Simulation summary

Q: What does r2SCAN+rVV10 give for a rhenium adatom on copper (100) (no chemical reaction with the support) (remark: this method missed its lab check)?
A: The −E_ads, relative to the free atom (positive for stable adsorption) is 3.56 eV.

Q: What does HSE06 ΔSCF on r2SCAN geometries give for a Hg(Si) center in 4H-SiC (4H polytype, charge -2, on the Si site with 4 C at 1.89 to 1.90 Å, atom: C with 3 Si at 1.80 to 1.81 Å and 1 Hg at 2.18 Å, 2.2 Å from the defect) (remark: such values missed their lab check)?
A: The C 1s core-level shift relative to the same site in the perfect crystal is -1.76 eV and the C 1s binding energy minus its site-averaged value in the defect-free lattice is -1.73 eV.

Task: estimate the r2SCAN result for Sn on Mo's site in amorphous MoN (mean over sites) (remark: a learned potential made the glass).
Answer: QTAIM charge of Sn 1.28 e, Sn Bader volume 14.2 Å^3, magnetic moment per Sn atom 0 μB and shortest interatomic distance from Sn 2.12 angstrom

Task: estimate the harmonic transition-state theory on optB88-vdW//rev-vdW-DF2 result for the reaction between adsorbed H2O and one oxygen adatom forming 2 surface-bound OH species on the (100) face of rhodium (remark: the same calculation in rev-vdW-DF2 missed its lab check on barriers; a lower minimum than the products' lies just after the saddle; the saddle is mainly another motion than the bond's breaking).
Answer: log10 kb (s⁻¹ per site, unit coverages) at 300 °C 10.0